DFT results

formula & case & method & remark & isotropic part of the 181Ta hyperfine tensor at the atom with the largest spin, charge state -3 [MHz] \\
\hline
Ta on Hf's site near the interface of amorphous HfO2 on amorphous SiO2 & 0.1 Å into the amorphous HfO2 from interface 2, at a site bonded to 7 O & HSE & one site in one model; this method missed its lab check & 86.9 \\